DFT results

ZnAu₂SiSe₄ (space group Pmn2₁), ε_[001] = -2%, uniaxial
functional: r2SCAN
remark: doubtful
electron effective mass: 0.41 m₀

C₈H₆O₄S₂W (space group P1̄), pressure: 1 GPa
functional: optB86b-vdW
electron effective mass: 2.99 m₀

C18H10Cl2O2S2 (space group P-1), -3.6% uniaxial strain along [100], other dimensions held
functional: HISS
remark: doubtful
electron effective mass: 5.37 m₀

CdSbP (space group C2)
functional: r2SCAN
electron effective mass: 0.23 m₀

PtSnS₄ (space group P3m1)
functional: rev-vdW-DF2
electron effective mass: 0.54 m₀

Zr₃Pb₄O₁₀ (space group I4/mmm)
functional: mBJ
electron effective mass: 0.49 m₀

Al₂Mg₂Te₅ (space group P3̄m1)
functional: rev-vdW-DF2
remark: doubtful
electron effective mass: 0.14 m₀

RbScS2 (space group P63/mmc), on the lattice of CsScS2
functional: PBEsol
electron effective mass: 0.68 m₀